First-principles data

- CdNi₂Ce₂ (P4/mbm, no. 127): PBE volume 20.7 Å³ per atom
- NbTmBa₂O₆ (Fm3̄m, no. 225): r2SCAN volume 14.8 Å³ per atom
- ReLaN₂ (I4̄2d, no. 122): PBE volume 14.7 Å³ per atom
- Ir₃LuB₂ (P6/mmm, no. 191): r2SCAN volume 13.2 Å³ per atom
- Ca3Ni2Ge7 (Cmmm): r2SCAN volume 18.8 Å³ per atom
- Co2Ge3Se4S4 (I-4): r2SCAN volume 23.3 Å³ per atom
- Ba₂OI₂ (Ibam, no. 72): PBE volume 37.2 Å³ per atom
- NaCuFe2S4 (Cm): r2SCAN volume 21.9 Å³ per atom